Simulation summary

| Compound | Symmetry | Functional | Remark | Maximum zone-center phonon frequency (no LO-TO splitting) [cm⁻¹] |
|---|---|---|---|---|
| Cd2PdCuP2 | #187 | r2SCAN | without LO-TO splitting | 350 |
| IrPdO2 | R-3m | PBEsol | without LO-TO splitting | 674 |